{"compound": "AlMe2Cl adsorbed on chlorinated α-Al2O3(0001), with 5.1 terminal Cl and 5.1 bridging OH per nm²", "system": "coverage 0.73 per nm², intact", "method": "r²SCAN+rVV10", "shortest interfacial Cl-Al bond, adsorbate Cl to substrate Al [Å]": 2.40, "shortest interfacial Al-Cl bond, adsorbate Al to substrate Cl [Å]": 2.32, "minimum H-bond length, surface O-H···Cl (H···acceptor distance) [Å]": 2.15, "maximum change in Al–Cl bond length upon adsorption [Å]": 0.216}